Simulation summary

Q: What does DFT (r2SCAN) give for Zn3Ga6Sn (Cmc21)?
A: The Fermi-level DOS including spin-orbit effects is 0.33 per eV per atom.

Task: estimate the DFT (r2SCAN) result for Hf2ZrPd4Sb4 (Pm).
Answer: Fermi-level DOS including spin-orbit effects 0.15 per eV per atom